Computed values

r²SCAN predicts that Ir₃HfB₄ [#176] has a number of electrons in occupied 5d states per Hf atom of 3.0, an occupied Hf 5d band center relative to the Fermi level of -4.84 eV, a number of electrons in occupied 5d states per Ir atom of 7.7, an occupied Ir 5d band center relative to the Fermi level of -4.66 eV, a number of electrons in occupied 2p states per B atom of 2.5 and an occupied B 2p band center relative to the Fermi level of -5.89 eV.